Compound  System  Method  Adsorbate net charge from Bader charge analysis [e]  Change in surface work function after adsorption [eV]  ω_max of the adsorbate (harmonic) [1/cm]
COOH(ads) on CH2CHCH2-precovered Ru(0001) with a CH2CHCH2 areal density of 2.9 × 10^14 cm⁻²  1.02 nm² surface supercell  rev-vdW-DF2  -0.53  0.18  3487